{"formula": "gaseous InH2Me", "case": "name: dihydrido(methyl)indium", "xc": "ωB97X-D3(BJ)", "r(In-H) (center to ligand) [angstrom]": 1.726, "R_In–C [angstrom]": 2.146, "minimum bond angle θ(C–In–H) [°]": 120, "largest ∠C–In–H [°]": 121, "θ_H-In-H [°]": 119}
{"formula": "gas-phase reaction HfCpF3 → HfCpF2 + F", "xc": "a collision-limit estimate on r²SCAN-D4//PBE0-D3(BJ)", "remark": "not checked against measurements", "upper limit of log10 k∞ (k∞ in s⁻¹) at 200 °C": -52.9, "upper limit of log10 k∞ (k∞ in s⁻¹) at 300 °C": -40.5, "upper limit of log10 k∞ (k∞ in s⁻¹) at 400 °C": -31.7}
{"formula": "TiN(001)–amorphous HfO₂–TiN(001) junction with O added at an areal density of 5.2 nm⁻²", "case": "Hf atom (bonded to 7 O at 2.07 to 2.36 Å; 2.9 Å from the defect's centre; 2.7 Å into the amorphous HfO2 from the electrode's outer plane) at O on N's site (in the electrode's outer plane) in a stack", "xc": "PBEsol ΔSCF on r²SCAN geometries", "remark": "atoms' shifts narrowly missed their lab check; one small model of the interface; the stack has a lower, rebuilt form; the oxide's binding energies are probably too high", "offset of the solid's Fermi-referenced Hf 4f binding energy from the vacuum-referenced Hf 4f ionization energy of gaseous HfF₄ [eV]": -8.53}
{"formula": "TiO₂:Al (rutile, 2 Al_Ti + 1 V_O in 16 f.u.)", "case": "film orientation: (100), biaxial strain: +2%, space group: P1, configuration: lowest in energy found, axes: ideal rutile cell", "xc": "LDA", "remark": "not checked against measurements; the rutile cell can't hold a distortion that may lower it", "length of lattice vector a [angstrom]": 4.429, "unit cell parameter b [angstrom]": 4.627, "lattice parameter c [angstrom]": 2.971, "cell volume divided by the number of formula units [Å^3]": 30.43, "maximum angular distortion of the unit cell from 90° [°]": 1.0}
{"formula": "C vacancy near the SiO₂-covered polar faces of 4H-SiC", "case": "interface 2: SiO₂ on the (000-1) C-polar face of 4H-SiC, site 3.1 Å into the 4H-SiC, 4 Si neighbours", "xc": "HSE06", "remark": "one site in one model; the carrier is trapped on other atoms nearby; this method missed its lab check", "effective correlation energy U (negative for negative-U behavior), charge state +1 [eV]": 0.24, "effective correlation energy U (negative for negative-U behavior), charge state 0 [eV]": 1.02, "effective correlation energy U (negative for negative-U behavior), charge state -1 [eV]": 0.21}
{"formula": "NH₂/NH₃-terminated AlN(0001) (3:1, one ligand on every top Al) after NH₂-to-F exchange at 3.0 sites/nm²", "case": "reaction NH2(surface) + 1/2 F2(g) → F(surface) + 1/2 N2(g) + H2(g), cell area 1.00 nm²", "xc": "rev-vdW-DF2//r²SCAN+rVV10", "remark": "not checked against measurements; the polar slab has an unscreened field", "avg. reaction energy, zero to current coverage [eV]": -3.44}
{"formula": "clean GaAs (110) facet", "case": "reaction Al (adatom) + Ga (top layer) → Al (top layer) + Ga (adatom) (an adatom's exchange into the top layer), surface supercell of 1.35 nm²", "xc": "HSE06-D3(BJ)//r²SCAN+rVV10", "remark": "not checked against measurements", "reaction barrier [eV]": 0.90, "activation energy of the reverse reaction starting from an intermediate [eV]": 1.53}
{"formula": "gas-phase reaction SnCl(NH2)3 → SnCl(NH2)2 + NH2", "xc": "a collision-limit estimate on CCSD(T)//PBE0-D3(BJ)", "remark": "not checked against measurements", "upper limit of log10 k∞ (k∞ in s⁻¹) at 200 °C": -14.9, "upper limit of log10 k∞ (k∞ in s⁻¹) at 300 °C": -9.1, "upper limit of log10 k∞ (k∞ in s⁻¹) at 400 °C": -4.9}
{"formula": "hydroxylated α-cristobalite SiO₂(101) (single silanols, 4.9 OH/nm²)", "case": "band of the symmetric C-H stretch of CH3 bonded to Ga (2 modes per cell) at the reacting site after the step O-H* + GaMe3 → O-GaMe2* + CH4, simulation cell of 1.6 nm²", "xc": "rev-vdW-DF2", "remark": "such values missed their lab check in r2SCAN+rVV10; the product may have lower forms", "intensity-weighted ⟨ν̃_harm⟩ [cm^-1]": 2949}
{"formula": "SiH₃Cl on the hydroxylated (-111) facet of monoclinic-phase HfO₂ bearing both terminal (2.3 nm⁻²) and bridging (2.3 nm⁻²) OH", "case": "coverage 0.76 per nm², reacted: split into SiH3 (on Hf and O) and Cl (on Hf), 1 Si-Cl bond opened", "xc": "ωB97M-V//r²SCAN+rVV10", "remark": "not checked against measurements; other products may be lower", "reactive adsorption energy relative to the gas-phase molecule (negative = exothermic) [eV]": -1.83}
{"formula": "w-ZnO with 2.08% S on the anion sublattice", "case": "variable-cell relaxation to zero stress, Zn₄₈O₄₇S supercell", "xc": "r²SCAN+rVV10", "remark": "not checked against measurements", "piezoelectrically stiffened longitudinal sound velocity along the c axis [km s⁻¹]": 6.48}
{"formula": "β-Si₃N₄", "case": "N_Si center, total magnetization (μB): 1 for q = +2, 0 for q = +1", "xc": "DD-r²SCAN", "remark": "a lower electronic state was found; one vibration describes it poorly; such values missed their lab check", "effective vibrational quantum ħΩ at charge +2 along the generalized coordinate Q between charge states +2 and +1 [meV]": 48, "S (q = +1, from the q = +2 geometry)": 20, "effective vibrational quantum ħΩ at charge +1 along the generalized coordinate Q between charge states +2 and +1 [meV]": 63, "photoluminescence linewidth at 0 K for recombination of a conduction-band electron with the defect in charge state +2 [eV]": 0.41}
{"formula": "aqueous [WO₃(H₃SiO₄)]⁻ ion", "case": "tetrahedral, singlet, ligand bound by 1 O, protonated at O ×3; ligand, in any protonation state: silicate", "xc": "ωB97M-V/SMD//B3LYP-D4 with no outer waters", "HOMO energy [eV]": -10.312, "LUMO energy (may be a diffuse state) [eV]": 0.597, "ΔE_solv (continuum model) [kJ/mol]": -324.1, "electric dipole moment with respect to the center of mass [D]": 9.89}
{"formula": "aluminum- and vanadium-doped TiO₂ anatase (1 Al and 1 V in place of titanium in 16 formula units)", "case": "relaxed to zero stress, lowest-energy configuration sampled, SG P1, axes as in ideal anatase, a ≤ b", "xc": "PBEsol", "remark": "the same calculation in r2SCAN+rVV10 missed its lab check; the cell is polar, so this may be a frozen ferroelectric's response", "soft-mode frequency along the a axis [cm^-1]": 200, "soft-mode wavenumber along b [cm^-1]": 253, "frequency of the soft mode polarized along c [cm^-1]": 326, "soft-mode fraction of the ionic dielectric constant along a": 0.13, "relative weight of the soft mode in the phonon part of the permittivity (E ∥ b)": 0.36, "soft-mode fraction of the ionic dielectric constant along c": 0.14}
{"formula": "zinc blende AlN with Mg on 4.17% of the cation sites and Ta on 2.08% of the cation sites", "case": "stress-free, one quasi-random Al45Mg2TaN48 cell", "xc": "HSE06 on r²SCAN+rVV10 geometries", "remark": "not checked against measurements", "energy referenced to the wurtzite polymorph [meV per formula unit]": 67.0}
{"formula": "CH₃C(CH₂)C(CH₃)CH₂O* dissociation to CH₃C(CH₂)C(CH₃)CHO* + H* at the (10-15) surface of ruthenium", "xc": "r²SCAN+rVV10//rev-vdW-DF2", "remark": "the same calculation in rev-vdW-DF2 missed its lab check", "Ea from the adsorbed reactant [eV]": 0.72}
{"formula": "reaction AlF* + H* → Al* + HF* on Al-terminated γ-TiAl(110)", "xc": "r²SCAN+rVV10//rev-vdW-DF2", "remark": "this method puts whole depositions too far uphill; the slab's lower magnetic state isn't used", "ΔE of reaction with adsorbates at infinite separation [eV]": 2.83}
{"formula": "amorphous 1:3:2 indium-gallium-zinc oxide", "case": "Zn atom (neighbours O at 1.90, 1.91 and 2.00 Å; H at 1.85 Å; nearest metal Zn at 2.74 Å; 1.66 Å from the defect) at an O vacancy holding two H (charge +1; as one H on metal and a hydroxyl; the missing O was bonded to 2 Ga and 2 Zn; nearest metals Zn at 1.7 Å, Ga at 1.9 Å, Ga at 2.3 Å, Zn at 2.5 Å and Ga at 3.4 Å)", "xc": "r2SCAN", "remark": "a learned potential made the glass; it may ionize in a larger cell; this form is never the stable one in HSE06", "atomic s spin population ρs in the PAW sphere [electrons]": 0.029, "np↑ − np↓ within the atomic PAW sphere [electrons]": 0.030, "local d spin magnetization in the PAW sphere [electrons]": 0.011}
{"formula": "charge-compensated La/Ce co-doped polar orthorhombic HfO₂ (Pca2_1) with La on 6.25% and Ce on 3.12% of cation sites and vacancies on 1.56% of O sites", "case": "zero stress, one Hf₂₉La₂CeO₆₃ SQS supercell, coherent switching, oxygen moving across the cation planes, Pbcm pathway", "xc": "HSE06 on r²SCAN+rVV10 geometries", "computed bandgap energy (at the transition state) [eV]": 3.6}
{"formula": "fcc Cu Σ7(321)[-111] symmetric tilt GB with Ti solute", "case": "substitutional at Cu site, 1.05 solute atoms/nm²", "xc": "PBEsol + Landauer transport", "remark": "the same calculation in r2SCAN missed its lab check on pure metals' clean boundaries; may not be converged", "change in specific resistance relative to the clean grain boundary [fΩ m²]": 0.13, "ASR (area-specific resistance) [fΩ m²]": 0.286, "1 − T̄ (T̄ = mean electron transmission probability) [%]": 24.7, "area-normalised Landauer conductance, G/A [×10¹⁵ S/m²]": 0.8633}
{"formula": "zinc-blende ZnS", "sg": "F-43m", "case": "vacancy of Zn next to interstitial H, in its lowest form at each charge", "xc": "r2SCAN", "remark": "not checked against measurements", "lowest eigenvalue of the elastic dipole tensor in charge state -1, with the Fermi level at the VBM (positive for lattice expansion) [eV]": -3.9, "intermediate principal double-force moment of the defect (elastic dipole, positive = expansive), charge -1, Fermi level at the top of the valence band [eV]": -1.8, "maximum principal elastic dipole, charge -1, EF − E_VBM = 0 (positive for expansion) [eV]": -1.8}
{"formula": "bare α-Al2O3(0001)", "case": "etch step NF3(g) → F (on 1 Al) + NF2 (on 1 O) (NF3 breaking its N-F bond), 1.37 nm² cell", "xc": "rev-vdW-DF2//r²SCAN+rVV10", "remark": "not checked against measurements; a lower path may exist", "Ea from the adsorbed state [eV]": 0.30, "ETS − E_separated reactants [eV]": -0.16, "reverse barrier [eV]": 1.60, "overall barrier (largest rise from any state to a later one) [eV]": 0.30}
{"formula": "an isolated pair of neutral V and Lu atoms", "case": "lowest electronic state found", "xc": "scalar-relativistic r²SCAN", "energy gap between the two lowest electronic configurations found at 2 Å [eV]": 0.06, "energy gap between the two lowest electronic configurations found at 2.2 Å [eV]": 0.44}
{"formula": "amorphous Ga2O3", "case": "O atom (bonded to 3 Ga; 2.65 Å from the defect) (the highest in coupling of 3 such) at an O vacancy holding two H (charge +2; as one H on metal and a hydroxyl; the missing O was bonded to 3 Ga; nearest metals Ga at 1.8 Å, Ga at 1.9 Å, Ga at 2.4 Å, Ga at 3.1 Å and Ga at 3.5 Å)", "xc": "r2SCAN", "remark": "such values missed their lab check; a learned potential made the glass", "¹⁷O quadrupole coupling constant (C_Q) [MHz]": 5.09, "asymmetry parameter of the nuclear quadrupole interaction": 0.31}
{"formula": "gaseous MoOCl(NH2)", "case": "name: amidochlorooxomolybdenum", "xc": "binary-encounter-Bethe (BEB) theory on Hartree-Fock orbitals with an ωB97M-V threshold", "remark": "not checked against measurements; Hartree-Fock's electronic state may differ from DFT's; a ground state's spin is unsure", "total electron-impact ionization cross section at the peak [Å²]": 10.9, "electron energy E_max at peak ionization cross section [eV]": 80}
{"formula": "the reaction CHOH* → CH* + OH* on Si-terminated ZrSi2(021) (axes c < a < b)", "xc": "harmonic transition-state theory on r²SCAN+rVV10//rev-vdW-DF2", "remark": "the same calculation in rev-vdW-DF2 missed its lab check on barriers", "log10 of the forward rate constant in s⁻¹ at 200 °C": 3.2, "log10 of the forward rate constant in s⁻¹ at 300 °C": 5.0, "log10 of the forward rate constant in s⁻¹ at 400 °C": 6.3, "log10 of the reverse rate constant in s⁻¹ at 300 °C, per site at unit coverages": -15.3}
{"formula": "CH₂OH(a) → HCHO(a) + H(a) on the Al-terminated (110) face of Al₃Ta", "xc": "RPBE//rev-vdW-DF2", "Ea from the adsorbed reactant [eV]": 0.67}
{"formula": "amorphous 1:3:6 indium-gallium-zinc oxide", "case": "O atom (bonded to 1 Ga and 3 Zn; 3.69 Å from the defect) at interstitial H (charge -1; as a hydroxyl; nearest metals Ga at 2.3 Å, Zn at 2.4 Å, Zn at 2.7 Å, Zn at 2.8 Å and In at 3.0 Å)", "xc": "r2SCAN", "remark": "such values missed their lab check; a learned potential made the glass; metals trap two of the electrons, and in HSE06 such forms are almost never as stable as charge +1", "¹⁷O quadrupole coupling constant (C_Q) [MHz]": -1.49, "asymmetry parameter of the nuclear quadrupole interaction": 0.52}
{"formula": "amorphous-phase InGaZnO₄", "case": "O atom (of a hydroxyl; neighbours Zn at 1.92 Å (which has 3 O), Zn at 2.15 Å (5 O), In at 2.18 Å (7 O); H at 0.989 Å; 0.99 Å from the defect) at interstitial H (charge -1; as a hydroxyl; nearest metals Zn at 2.5 Å, Zn at 2.6 Å, In at 2.6 Å, In at 2.8 Å and Ga at 2.9 Å)", "xc": "HSE06 ΔSCF on r²SCAN geometries", "remark": "a learned potential made the glass; metals trap two of the electrons, and in HSE06 such forms are almost never as stable as charge +1; includes a lasting rearrangement of the glass; without the cell's charged background, about 0.2 eV higher per unit of positive charge", "O 1s core-level binding energy shift relative to the O average in the defect-free film [eV]": 0.61}
{"formula": "TiCl₄/diamond(111) with 1 ML of H atop the surface C atoms", "case": "intact molecule, surface coverage 1.14 nm^-2", "xc": "r²SCAN+rVV10", "remark": "not checked against measurements; the gap nearly closes, so it's sensitive to the cell and method", "ΔE_ads (negative means binding) [eV]": -0.42}
{"formula": "an extra C atom in amorphous TiSi", "case": "in one cell, at the most stable site, with nearby atoms Si 1.84, Ti 2.04, Ti 2.09, Ti 2.19, Ti 2.20, Ti 2.32 Å away, without zero-point energy", "xc": "PBEsol on rescaled r²SCAN geometries", "remark": "not checked against measurements; a learned potential made the glass", "solution energy at the most stable site (per atom, from diamond) [eV]": -0.61}
{"formula": "an O vacancy with Mg in place of Hf beside it near the interface of amorphous HfO2 on amorphous In2O3", "case": "0.0 Å into the amorphous HfO2 from interface 1", "xc": "TASK", "remark": "one site in one model; shallow levels aren't counted", "most stable defect charge state with the Fermi energy at the amorphous In₂O₃ valence-band edge [e]": 2, "equilibrium charge state at EF = EC in a-In₂O₃ [e]": 0.00}